hafnium zirconium tantalum sulfide HfZrTaS₆ (space group Cm) by PET-OMAD-S (machine-learned potential) (remark: doubtful: it includes the strain energy of another functional's geometry) → formation energy from the elements -1.4 eV per atom
IrTeSe (space group Cm) by LDA → DOS within ~0.4 eV of EF 0.275 states/eV per atom
wurtzite CdTe, (11-20) facet, 11.7 Å thick film by HSE06@PBE → CBM depth below vacuum 3.8 eV; vs measured: CdTe (F-43m): electron affinity = 4.28 eV (p-type)
Ge₂SiC (space group P3m1), neutral vacant germanium site (next to 3 Ge and 1 Si), 32-atom host supercell by PBE → DOS within ~0.4 eV of EF 0.147 states/eV per atom